Relaxed structures from a DFT study of Al on Se's site in free-standing monolayer InSe

They can include metastable forms and reference structures, such as a clean host or a free molecule. Learned potentials proposed many of the starting structures, and made any amorphous part.

A slab (AlIn72Se71, charge +2, net moment 1 μB), relaxed in HSE06:
144
Lattice="24.2335 0 0 -12.1167 20.9868 0 0 0 21" pbc="T T F"
Se 4.164 2.295 7.745
Se -10.004 19.731 7.747
Se 2.04 5.961 7.774
Se 9.995 19.738 7.778
Se 8.136 2.326 7.858
Se 12.136 2.329 7.898
Se 16.151 2.328 7.911
Se 20.141 2.291 7.921
Se 6.075 5.841 7.882
Se 10.115 5.831 7.885
Se 14.145 5.827 7.908
Se 18.179 5.827 7.928
Se -2.012 5.896 7.919
Se -4.039 9.333 7.911
Se -0.002 9.34 7.918
Se 8.086 9.335 7.88
Se 12.125 9.323 7.893
Se 16.162 9.321 7.908
Se 4.053 9.382 7.865
Se -6.047 12.81 7.898
Se -2.019 12.826 7.901
Se 2.013 12.838 7.892
Se 6.05 12.83 7.881
Se 10.095 12.815 7.881
Se 14.144 12.809 7.886
Se -8.045 16.276 7.859
Se -4.027 16.314 7.884
Se -0.001 16.324 7.895
Se 4.024 16.322 7.893
Se 8.037 16.284 7.867
Se 12.114 16.303 7.883
Se -6.04 19.81 7.88
Se -2.006 19.815 7.884
Se 2.019 19.82 7.901
Se 6.046 19.816 7.92
Se 0.102 2.275 8.559
In 22.051 3.592 9.036
In 2.457 3.741 9.046
In 12.125 20.49 9.047
In 8.104 -0.001 9.131
In 6.149 3.495 9.104
In 10.129 3.507 9.149
In 8.11 7.012 9.136
In 4.09 7.079 9.111
In 6.083 10.514 9.144
In 10.107 10.488 9.146
In 8.072 13.96 9.144
In 12.119 13.955 9.137
In 16.163 13.959 9.15
In -10.05 17.412 9.105
In 10.051 17.403 9.113
In -6.045 17.467 9.132
In -2.017 17.487 9.15
In -8.061 20.978 9.086
In 12.116 -0.002 9.156
In 14.126 3.503 9.17
In 18.105 3.516 9.191
In 0.055 7.038 9.173
In 12.121 7.001 9.156
In 16.136 7.007 9.174
In 20.144 7.048 9.191
In -2.027 10.517 9.17
In 2.035 10.525 9.152
In 14.134 10.487 9.157
In 18.165 10.499 9.17
In -4.038 13.993 9.156
In -0.003 14.001 9.158
In 4.037 13.992 9.151
In 2.009 17.486 9.158
In 6.039 17.459 9.153
In 8.067 20.918 9.175
In 4.014 20.981 9.171
Al 0.01 2.327 11.001
In 4.003 0.021 11.892
In 8.075 0.009 11.93
In 6.085 3.506 11.913
In 2.223 3.719 11.896
In 8.103 7.011 11.936
In 4.084 7.064 11.921
In 6.078 10.51 11.945
In 10.103 10.49 11.948
In 8.073 13.965 11.945
In 12.116 13.961 11.938
In 10.06 17.415 11.923
In -6.067 17.486 11.93
In 14.142 17.462 11.915
In 12.024 20.7 11.898
In 12.1 0 11.958
In 10.1 3.507 11.95
In 14.112 3.504 11.972
In 18.097 3.518 11.995
In 21.947 3.649 11.98
In 0.026 7.029 11.972
In 12.113 7.001 11.959
In 16.128 7.011 11.977
In 20.139 7.051 11.995
In -2.03 10.523 11.968
In 2.032 10.521 11.953
In 14.129 10.493 11.959
In 18.158 10.51 11.972
In -4.047 14.005 11.958
In -0.007 14.004 11.958
In 4.035 13.993 11.953
In 16.149 13.984 11.951
In -2.03 17.494 11.95
In 2.004 17.488 11.959
In 6.04 17.463 11.954
In 8.06 20.946 11.974
In 4.007 20.981 11.969
Se -6.107 19.849 13.145
Se 4.02 2.347 13.18
Se 8.067 2.336 13.194
Se 12.102 2.33 13.218
Se 16.131 2.322 13.245
Se 6.057 5.832 13.161
Se 10.094 5.832 13.21
Se 14.126 5.831 13.228
Se 18.163 5.837 13.247
Se 0.001 9.343 13.207
Se 8.08 9.329 13.204
Se 12.115 9.328 13.215
Se 16.15 9.335 13.229
Se -4.042 9.353 13.245
Se 4.051 9.355 13.208
Se -6.064 12.839 13.219
Se -2.027 12.842 13.221
Se 2.013 12.835 13.214
Se 6.054 12.827 13.211
Se 10.097 12.822 13.204
Se 14.133 12.827 13.211
Se -8.087 16.331 13.195
Se -4.058 16.341 13.205
Se -0.015 16.331 13.215
Se 4.026 16.322 13.215
Se 8.06 16.298 13.21
Se 12.114 16.322 13.163
Se -10.12 19.831 13.18
Se -2.045 19.827 13.205
Se 2 19.819 13.221
Se 6.044 19.811 13.209
Se 20.165 2.308 13.255
Se -2.013 5.865 13.254
Se 2.057 5.907 13.251
Se 10.048 19.749 13.252

A slab (AlIn72Se71, charge +1, net moment 2 μB), relaxed in HSE06:
144
Lattice="24.2335 0 0 -12.1167 20.9868 0 0 0 21" pbc="T T F"
Se 4.117 2.294 7.768
Se 8.113 2.322 7.825
Se 12.118 2.325 7.833
Se 16.124 2.322 7.824
Se 20.119 2.294 7.772
Se 10.102 5.828 7.829
Se 14.134 5.829 7.83
Se -2.024 5.915 7.772
Se 2.026 5.914 7.767
Se 8.08 9.33 7.829
Se 12.118 9.327 7.829
Se 16.156 9.33 7.83
Se -4.046 9.36 7.824
Se 4.049 9.36 7.825
Se -6.052 12.827 7.833
Se -2.015 12.831 7.84
Se 2.018 12.831 7.839
Se 6.054 12.828 7.832
Se 10.096 12.822 7.828
Se 14.14 12.822 7.829
Se -8.052 16.298 7.824
Se -4.031 16.322 7.84
Se 0.001 16.322 7.842
Se 4.033 16.322 7.839
Se 8.055 16.298 7.825
Se -10.026 19.772 7.769
Se -2.014 19.814 7.84
Se 2.017 19.814 7.84
Se 10.028 19.773 7.767
Se 6.059 5.828 7.855
Se 18.176 5.829 7.855
Se 0.002 9.326 7.874
Se 12.118 16.323 7.855
Se -6.058 19.821 7.874
Se 6.06 19.82 7.874
Se 0.005 2.33 8.773
In 4.04 0 9.11
In 8.1 -0.001 9.101
In 16.136 -0.001 9.101
In 6.118 3.483 9.083
In 10.117 3.504 9.092
In 14.12 3.503 9.092
In 18.117 3.485 9.083
In 2.389 3.71 9.119
In 21.854 3.705 9.117
In 0.003 6.996 9.112
In 8.097 7.005 9.087
In 12.117 6.999 9.087
In 16.14 7.005 9.089
In -4.057 7.052 9.083
In 4.056 7.051 9.081
In -2.028 10.511 9.102
In 2.031 10.512 9.101
In 6.074 10.506 9.092
In 10.102 10.491 9.086
In 14.133 10.491 9.087
In 18.163 10.505 9.092
In -4.036 13.992 9.097
In 0.002 13.996 9.1
In 4.039 13.991 9.096
In 8.075 13.971 9.091
In 12.118 13.97 9.087
In 16.161 13.971 9.092
In -10.055 17.444 9.083
In 10.058 17.447 9.081
In -6.046 17.47 9.101
In -2.014 17.486 9.1
In 2.017 17.486 9.1
In 6.049 17.47 9.101
In 12.118 20.563 9.119
In 0.001 20.984 9.097
In 8.079 20.985 9.112
Al 0.004 2.33 11.245
In 4.025 0.009 11.92
In 8.097 0.002 11.898
In 16.139 0.002 11.899
In 20.21 0.006 11.922
In 6.111 3.493 11.89
In 10.116 3.504 11.892
In 14.122 3.503 11.892
In 18.124 3.494 11.892
In -4.061 7.042 11.892
In 0.003 6.979 11.922
In 4.062 7.04 11.889
In 8.1 7.007 11.885
In 12.118 6.999 11.887
In 16.137 7.007 11.887
In -2.03 10.507 11.899
In 2.032 10.508 11.898
In 6.074 10.504 11.891
In 10.103 10.49 11.887
In 14.134 10.491 11.887
In 18.164 10.504 11.892
In -4.036 13.992 11.898
In 0.002 13.994 11.9
In 4.039 13.991 11.897
In 8.076 13.973 11.891
In 12.118 13.966 11.885
In 16.16 13.972 11.892
In -10.067 17.446 11.89
In 10.07 17.447 11.889
In -6.051 17.471 11.898
In -2.015 17.486 11.899
In 2.018 17.486 11.899
In 6.053 17.471 11.898
In 0.001 20.984 11.898
In 2.27 3.642 11.971
In 21.968 3.64 11.97
In 12.118 20.698 11.971
Se 6.066 5.833 13.121
Se 10.103 5.832 13.148
Se 14.132 5.832 13.147
Se 18.17 5.833 13.125
Se 0.002 9.327 13.131
Se 8.084 9.33 13.147
Se 12.118 9.327 13.144
Se 16.152 9.33 13.147
Se 10.099 12.819 13.147
Se 14.137 12.819 13.148
Se 12.118 16.315 13.121
Se -6.058 19.821 13.129
Se 6.06 19.82 13.131
Se 4.126 2.32 13.231
Se 8.109 2.331 13.159
Se 12.118 2.33 13.153
Se 16.128 2.331 13.161
Se 20.111 2.32 13.229
Se -2.051 5.908 13.229
Se 2.054 5.908 13.233
Se -4.052 9.353 13.161
Se 4.055 9.352 13.157
Se -6.056 12.825 13.153
Se -2.017 12.83 13.157
Se 2.02 12.83 13.157
Se 6.058 12.826 13.153
Se -8.061 16.296 13.159
Se -4.033 16.321 13.157
Se 0.001 16.322 13.156
Se 4.035 16.32 13.157
Se 8.065 16.297 13.157
Se -10.044 19.752 13.23
Se -2.015 19.817 13.157
Se 2.017 19.817 13.157
Se 10.047 19.752 13.232

A slab (AlIn72Se71, charge +1, net moment 2 μB), relaxed in HSE06:
144
Lattice="24.2335 0 0 -12.1167 20.9868 0 0 0 21" pbc="T T F"
Se 4.117 2.293 7.767
Se 8.113 2.322 7.822
Se 12.119 2.325 7.83
Se 16.125 2.321 7.822
Se 20.12 2.292 7.772
Se 10.103 5.828 7.826
Se 14.135 5.828 7.827
Se -2.023 5.914 7.772
Se 2.026 5.914 7.767
Se 8.081 9.329 7.826
Se 12.119 9.326 7.826
Se 16.156 9.329 7.827
Se -4.045 9.358 7.822
Se 4.05 9.359 7.824
Se -6.051 12.826 7.83
Se -2.015 12.83 7.837
Se 2.019 12.83 7.837
Se 6.055 12.827 7.83
Se 10.097 12.821 7.826
Se 14.14 12.821 7.826
Se -8.052 16.297 7.822
Se -4.03 16.321 7.837
Se 0.002 16.322 7.839
Se 4.034 16.321 7.837
Se 8.056 16.297 7.824
Se -10.025 19.772 7.768
Se -2.014 19.814 7.836
Se 2.018 19.814 7.837
Se 10.028 19.772 7.767
Se 6.059 5.828 7.854
Se 18.178 5.828 7.853
Se 0.002 9.324 7.872
Se 12.118 16.323 7.854
Se -6.059 19.821 7.872
Se 6.062 19.82 7.872
Se 0.003 2.33 8.777
In 4.04 -0.001 9.11
In 8.101 -0.001 9.098
In 16.137 -0.002 9.098
In 6.118 3.482 9.081
In 10.117 3.503 9.089
In 14.121 3.502 9.089
In 18.118 3.484 9.083
In 2.388 3.709 9.118
In 21.853 3.706 9.118
In 0.003 6.995 9.113
In 8.097 7.004 9.085
In 12.118 6.999 9.084
In 16.141 7.004 9.085
In -4.056 7.051 9.083
In 4.057 7.05 9.082
In -2.028 10.51 9.098
In 2.032 10.511 9.099
In 6.075 10.505 9.089
In 10.103 10.49 9.083
In 14.134 10.49 9.084
In 18.163 10.504 9.089
In -4.035 13.991 9.094
In 0.002 13.995 9.097
In 4.039 13.991 9.094
In 8.076 13.971 9.089
In 12.118 13.969 9.085
In 16.161 13.971 9.089
In -10.054 17.444 9.081
In 10.059 17.446 9.082
In -6.046 17.469 9.098
In -2.013 17.485 9.097
In 2.017 17.485 9.097
In 6.05 17.469 9.099
In 12.118 20.562 9.118
In 0.002 20.983 9.094
In 8.08 20.984 9.113
Al 0.001 2.331 11.25
In 4.026 0.007 11.92
In 8.098 0.001 11.896
In 16.139 0.001 11.896
In 20.21 0.006 11.923
In 6.112 3.492 11.889
In 10.116 3.503 11.889
In 14.121 3.502 11.889
In 18.123 3.493 11.891
In -4.061 7.042 11.891
In 0.003 6.979 11.923
In 4.062 7.04 11.89
In 8.101 7.006 11.883
In 12.118 6.999 11.884
In 16.137 7.006 11.883
In -2.029 10.507 11.896
In 2.033 10.507 11.896
In 6.074 10.503 11.889
In 10.103 10.49 11.884
In 14.134 10.49 11.884
In 18.163 10.504 11.889
In -4.036 13.991 11.895
In 0.002 13.994 11.897
In 4.039 13.991 11.895
In 8.077 13.972 11.889
In 12.118 13.966 11.883
In 16.16 13.972 11.889
In -10.066 17.445 11.889
In 10.07 17.447 11.89
In -6.05 17.471 11.896
In -2.014 17.486 11.896
In 2.018 17.485 11.897
In 6.053 17.47 11.896
In 0.001 20.984 11.895
In 2.272 3.641 11.97
In 21.964 3.642 11.97
In 12.118 20.696 11.97
Se 12.118 2.329 13.15
Se 6.067 5.832 13.119
Se 10.104 5.831 13.145
Se 14.133 5.831 13.144
Se 18.169 5.833 13.123
Se 0.002 9.327 13.129
Se 8.085 9.329 13.145
Se 12.119 9.326 13.142
Se 16.152 9.329 13.144
Se -6.055 12.825 13.15
Se 10.099 12.818 13.145
Se 14.138 12.818 13.145
Se 12.119 16.314 13.119
Se -6.057 19.82 13.127
Se 6.059 19.819 13.129
Se 4.127 2.32 13.23
Se 8.11 2.33 13.157
Se 16.126 2.329 13.159
Se 20.109 2.32 13.23
Se -2.052 5.909 13.23
Se 2.055 5.907 13.233
Se -4.052 9.354 13.159
Se 4.055 9.352 13.157
Se -2.017 12.829 13.154
Se 2.02 12.829 13.154
Se 6.059 12.825 13.151
Se -8.06 16.296 13.157
Se -4.032 16.321 13.154
Se 0.002 16.322 13.154
Se 4.036 16.32 13.154
Se 8.065 16.296 13.157
Se -10.043 19.75 13.23
Se -2.014 19.816 13.154
Se 2.017 19.816 13.154
Se 10.047 19.751 13.233

A slab (AlIn72Se71, charge +1), relaxed in HSE06:
144
Lattice="24.2335 0 0 -12.1167 20.9868 0 0 0 21" pbc="T T F"
Se 4.275 2.27 7.435
Se 0.212 2.401 7.409
Se 2.052 5.997 7.548
Se 8.191 2.323 7.714
Se 6.106 5.861 7.7
Se 4.077 9.408 7.737
Se -5.985 19.777 7.718
Se 12.189 2.331 7.81
Se -2.023 5.813 7.843
Se 10.145 5.846 7.771
Se 14.169 5.838 7.845
Se 0.002 9.348 7.798
Se 12.138 9.349 7.821
Se 8.107 9.368 7.776
Se -6.049 12.815 7.84
Se -2.009 12.818 7.822
Se 14.141 12.841 7.843
Se 2.037 12.853 7.807
Se 6.087 12.88 7.821
Se 10.107 12.859 7.836
Se -8.072 16.321 7.801
Se -4.012 16.303 7.806
Se 0.033 16.325 7.826
Se 12.103 16.345 7.836
Se -1.956 19.806 7.787
Se 16.235 2.345 7.938
Se 18.19 5.813 7.919
Se -4.032 9.296 7.863
Se 16.168 9.326 7.855
Se 4.071 16.355 7.858
Se 8.102 16.378 7.881
Se -10.086 19.819 7.861
Se 2.071 19.833 7.863
Se 20.284 2.374 8.01
Se 6.106 19.869 7.959
Se 10.048 19.88 7.976
In 2.327 3.596 8.61
In 0.026 0.212 8.794
In 4.156 0.067 8.893
In 6.136 3.494 8.89
In 4.07 7.046 8.919
In 8.13 0.001 8.988
In -1.73 3.47 8.975
In 10.155 3.512 9.023
In 0.051 6.993 8.988
In 8.111 7.018 8.994
In 2.044 10.51 9.031
In 6.088 10.528 9.037
In -6.031 17.48 9.036
In 12.145 0.007 9.079
In 14.161 3.516 9.109
In -4.025 6.988 9.148
In 12.133 7.013 9.068
In 16.156 7.01 9.131
In -6.048 10.489 9.107
In -2.008 10.495 9.084
In 10.112 10.51 9.067
In 14.145 10.504 9.095
In -8.062 13.995 9.085
In -4.021 13.984 9.081
In 0.012 13.99 9.074
In 4.05 14.005 9.082
In 8.094 14.02 9.102
In 12.124 14.002 9.097
In 14.151 17.448 9.076
In -1.997 17.484 9.061
In 2.034 17.494 9.107
In 6.069 17.502 9.149
In 16.16 0.009 9.177
In 18.221 3.526 9.224
In 10.124 17.486 9.155
In 20.173 0.073 9.278
Al -0.323 2.664 11.146
In 2.208 3.557 11.408
In 4.091 0.054 11.685
In 6.063 3.5 11.697
In 4.045 7.003 11.722
In 8.079 0.007 11.789
In 10.08 3.512 11.821
In 0.001 6.91 11.794
In 8.084 7.008 11.792
In 2.017 10.463 11.83
In 6.062 10.492 11.837
In -6.054 17.494 11.834
In 12.058 20.963 11.8
In 12.092 0.002 11.88
In 14.062 3.515 11.904
In 12.1 7.013 11.869
In 16.114 7.023 11.931
In 20.15 6.987 11.947
In -6.062 10.499 11.907
In -2.016 10.471 11.881
In 10.094 10.5 11.867
In 14.129 10.509 11.895
In -8.072 14.004 11.888
In -4.031 13.985 11.881
In -0.004 13.972 11.874
In 4.023 13.965 11.882
In 8.076 13.991 11.904
In 12.115 13.996 11.901
In 14.133 17.442 11.865
In -2.024 17.484 11.86
In 2.001 17.474 11.907
In 6.025 17.452 11.945
In 18.048 3.527 12.025
In 10.094 17.461 11.952
In 3.984 20.974 11.973
In 20.089 0.009 12.08
In 21.983 3.246 12.81
Se 3.987 2.371 12.922
Se 2.055 5.714 12.927
Se -10.105 19.908 12.934
Se 8.034 2.343 13.026
Se 6.04 5.81 12.976
Se -6.093 19.858 13.031
Se 12.049 2.334 13.135
Se 10.068 5.835 13.087
Se 0.011 9.241 13.068
Se 4.042 9.287 13.059
Se 8.07 9.314 13.091
Se 12.105 9.339 13.134
Se -6.057 12.84 13.145
Se -2.017 12.804 13.135
Se 2.006 12.777 13.117
Se 6.054 12.807 13.129
Se 10.099 12.825 13.146
Se 14.141 12.846 13.147
Se -4.052 16.333 13.112
Se -0.026 16.303 13.135
Se -8.068 16.355 13.132
Se -2.062 19.824 13.1
Se 16.031 2.331 13.216
Se 14.093 5.845 13.163
Se -2.03 5.852 13.212
Se 18.128 5.869 13.232
Se -4.037 9.332 13.163
Se 16.143 9.356 13.17
Se 4.004 16.28 13.17
Se 8.075 16.32 13.197
Se 12.135 16.334 13.184
Se 1.956 19.799 13.18
Se 10.132 19.867 13.177
Se 5.978 19.754 13.253
Se 19.778 2.203 13.591

A slab (AlIn72Se71, net moment 1 μB), relaxed in HSE06:
144
Lattice="24.2335 0 0 -12.1167 20.9868 0 0 0 21" pbc="T T F"
Se 20.122 2.309 7.715
Se -2.029 5.917 7.731
Se -10.03 19.776 7.742
Se 10.046 19.776 7.722
Se 4.053 2.295 7.844
Se 8.076 2.325 7.833
Se 12.1 2.326 7.814
Se 16.109 2.324 7.79
Se 10.083 5.824 7.817
Se 14.123 5.828 7.8
Se 18.175 5.831 7.834
Se 1.995 5.861 7.839
Se 4.033 9.328 7.833
Se 8.067 9.318 7.817
Se 12.107 9.322 7.802
Se 16.15 9.331 7.795
Se -4.049 9.375 7.792
Se -6.05 12.831 7.799
Se -2.011 12.832 7.821
Se 2.018 12.823 7.827
Se 6.046 12.814 7.815
Se 10.09 12.815 7.8
Se 14.136 12.82 7.795
Se -8.043 16.293 7.794
Se -4.028 16.326 7.821
Se 0.003 16.324 7.823
Se 4.034 16.321 7.815
Se 8.051 16.289 7.793
Se 12.117 16.325 7.834
Se -2.021 19.819 7.827
Se 2.016 19.816 7.816
Se 6.032 5.814 7.873
Se 0.001 9.31 7.885
Se -6.072 19.829 7.885
Se 6.074 19.83 7.857
Se -0.082 2.293 8.994
In 18.135 3.462 9.041
In -4.037 7.054 9.042
In -10.047 17.464 9.045
In 10.047 17.475 9.043
In 8.09 -0.002 9.099
In 16.148 0.004 9.071
In 20.241 0.03 9.066
In 6.073 3.473 9.111
In 10.097 3.497 9.078
In 14.115 3.501 9.064
In -0.049 6.968 9.131
In 4.023 7.019 9.111
In 8.076 6.994 9.082
In 12.11 6.994 9.06
In 16.139 7.002 9.054
In -2.033 10.509 9.085
In 2.024 10.504 9.099
In 6.058 10.493 9.079
In 10.093 10.488 9.06
In 14.129 10.49 9.052
In 18.159 10.507 9.057
In -4.037 13.991 9.071
In 0.003 13.996 9.081
In 4.038 13.994 9.076
In 8.071 13.973 9.064
In 12.114 13.976 9.054
In 16.159 13.972 9.057
In -6.051 17.469 9.085
In -2.013 17.488 9.081
In 2.022 17.489 9.076
In 6.057 17.48 9.071
In -8.121 20.959 9.136
In 0.003 20.984 9.076
In 2.256 3.636 9.211
In 21.726 3.779 9.243
In 12.115 20.446 9.247
Al -0.014 2.327 11.481
In 18.162 3.483 11.849
In 16.138 7.005 11.849
In 12.116 13.972 11.849
In 8.107 -0.002 11.894
In 12.133 -0.002 11.877
In 16.161 0.014 11.868
In 20.266 0.042 11.888
In 6.11 3.483 11.915
In 10.118 3.499 11.876
In 14.132 3.502 11.862
In -0.021 6.976 11.948
In 4.05 7.04 11.916
In 8.09 7.002 11.88
In 12.116 6.997 11.86
In -4.056 7.058 11.851
In -2.036 10.511 11.883
In 2.033 10.515 11.894
In 6.07 10.508 11.877
In 10.098 10.492 11.86
In 14.13 10.49 11.851
In 18.158 10.511 11.854
In -4.035 13.991 11.872
In 0.007 14 11.88
In 4.045 14.003 11.877
In 8.08 13.986 11.862
In 16.163 13.967 11.854
In -10.051 17.442 11.854
In -6.047 17.463 11.883
In -2.006 17.487 11.88
In 2.031 17.493 11.875
In 6.073 17.486 11.868
In 10.082 17.49 11.852
In -8.097 20.973 11.952
In 2.278 3.636 12.073
In 22.047 3.691 12.066
In 12.212 20.75 12.072
Se 12.127 2.331 13.129
Se 16.133 2.34 13.124
Se 6.069 5.835 13.136
Se 10.106 5.832 13.129
Se 14.132 5.834 13.115
Se 18.169 5.837 13.072
Se 8.085 9.333 13.129
Se 12.116 9.327 13.113
Se 16.147 9.332 13.11
Se -4.071 9.378 13.132
Se 0 9.353 13.124
Se -6.057 12.826 13.122
Se -2.014 12.84 13.134
Se 2.027 12.846 13.142
Se 6.064 12.834 13.129
Se 10.099 12.819 13.116
Se 14.135 12.816 13.109
Se -8.049 16.27 13.133
Se -4.021 16.316 13.135
Se 0.014 16.329 13.134
Se 4.05 16.333 13.13
Se 8.077 16.302 13.123
Se 12.121 16.314 13.074
Se -6.029 19.803 13.127
Se -1.995 19.814 13.141
Se 2.035 19.823 13.129
Se 6.088 19.837 13.081
Se 8.129 2.325 13.161
Se 20.1 2.331 13.225
Se 4.059 9.369 13.16
Se 10.055 19.746 13.227
Se 4.167 2.295 13.283
Se 2.051 5.946 13.281
Se -2.096 6.008 13.28
Se -9.975 19.662 13.285

A slab (AlIn72Se71, net moment 1 μB), relaxed in HSE06:
144
Lattice="24.2335 0 0 -12.1167 20.9868 0 0 0 21" pbc="T T F"
Se 4.114 2.297 7.733
Se 20.122 2.295 7.739
Se -2.033 5.897 7.715
Se 2.035 5.898 7.712
Se 8.123 2.316 7.786
Se 12.117 2.321 7.79
Se 16.113 2.316 7.788
Se 6.059 5.828 7.827
Se 10.103 5.833 7.786
Se 14.132 5.833 7.787
Se 18.177 5.827 7.828
Se 8.084 9.34 7.792
Se 12.117 9.34 7.794
Se 16.15 9.34 7.792
Se -4.054 9.368 7.785
Se 4.056 9.37 7.783
Se -6.063 12.843 7.808
Se -2.018 12.83 7.807
Se 2.018 12.83 7.808
Se 6.064 12.843 7.808
Se 10.101 12.842 7.812
Se 14.133 12.842 7.812
Se -8.077 16.331 7.83
Se -4.041 16.327 7.82
Se 0 16.32 7.815
Se 4.041 16.326 7.821
Se 8.077 16.331 7.831
Se -10.062 19.833 7.847
Se -2.018 19.811 7.813
Se 2.018 19.811 7.814
Se 10.062 19.833 7.85
Se 0 9.307 7.851
Se 12.117 16.358 7.873
Se -6.076 19.831 7.883
Se 6.075 19.83 7.884
Se 0.003 2.431 9.007
In 6.107 3.466 9.038
In 10.117 3.505 9.048
In 14.117 3.505 9.048
In 18.128 3.467 9.041
In -4.025 7.045 9.036
In 4.027 7.047 9.033
In 8.091 7.007 9.045
In 12.117 7.004 9.043
In 16.144 7.006 9.046
In 8.098 0.004 9.079
In 12.116 -0.002 9.062
In 16.135 0.003 9.08
In 4.04 0.059 9.133
In 20.192 0.056 9.138
In 0.002 6.937 9.061
In -2.026 10.498 9.063
In 2.027 10.497 9.063
In 6.072 10.51 9.056
In 10.1 10.501 9.053
In 14.134 10.501 9.053
In 18.163 10.509 9.056
In -8.078 13.994 9.073
In -4.036 13.991 9.068
In 0 13.988 9.067
In 4.036 13.99 9.068
In 8.079 13.993 9.073
In 12.117 13.996 9.079
In -10.069 17.494 9.112
In -6.052 17.481 9.095
In -2.016 17.484 9.073
In 2.016 17.484 9.074
In 6.052 17.48 9.096
In 10.07 17.493 9.113
In 12.118 20.725 9.219
In 2.506 3.781 9.252
In 21.736 3.778 9.25
Al 0.002 2.348 11.495
In 6.123 3.481 11.846
In 10.122 3.504 11.845
In 14.111 3.504 11.845
In 18.11 3.482 11.849
In -4.03 7.008 11.845
In 4.032 7.011 11.842
In 8.095 7.006 11.84
In 12.117 7.002 11.842
In 16.14 7.006 11.841
In 8.103 0.005 11.877
In 16.127 0.004 11.878
In 0 6.908 11.883
In -2.029 10.481 11.859
In 2.029 10.48 11.86
In 6.064 10.495 11.854
In 10.099 10.493 11.853
In 14.135 10.493 11.853
In 18.17 10.494 11.854
In -8.07 13.974 11.871
In -4.03 13.979 11.869
In -0.001 13.978 11.866
In 4.03 13.978 11.869
In 8.069 13.973 11.871
In 12.117 13.977 11.876
In -10.062 17.458 11.916
In -6.044 17.466 11.89
In -2.014 17.478 11.872
In 2.013 17.478 11.872
In 6.043 17.465 11.891
In 10.061 17.454 11.917
In -0.001 20.983 11.864
In 4.036 0.028 11.95
In 20.192 0.025 11.955
In 2.276 3.537 12.077
In 21.956 3.529 12.076
In 12.11 20.696 12.082
Se 8.141 2.335 13.126
Se 12.117 2.33 13.114
Se 16.092 2.334 13.127
Se 6.07 5.832 13.065
Se 10.106 5.835 13.1
Se 14.129 5.835 13.1
Se 18.165 5.832 13.068
Se -4.057 9.34 13.115
Se -0.001 9.292 13.072
Se 4.058 9.341 13.116
Se 8.084 9.329 13.107
Se 12.117 9.328 13.105
Se 16.15 9.329 13.107
Se -6.053 12.816 13.121
Se -2.015 12.81 13.121
Se 2.014 12.81 13.121
Se 6.053 12.816 13.122
Se 10.095 12.816 13.123
Se 14.139 12.816 13.123
Se -4.022 16.305 13.135
Se -0.001 16.307 13.125
Se 4.02 16.304 13.135
Se 12.117 16.31 13.135
Se -6.032 19.807 13.122
Se -2.007 19.808 13.127
Se 2.004 19.808 13.128
Se 6.026 19.804 13.125
Se -2.065 5.905 13.222
Se 2.067 5.911 13.223
Se -8.048 16.284 13.157
Se 8.047 16.282 13.158
Se 4.244 2.307 13.285
Se 19.988 2.305 13.288
Se -10.008 19.734 13.284
Se 10.001 19.729 13.287
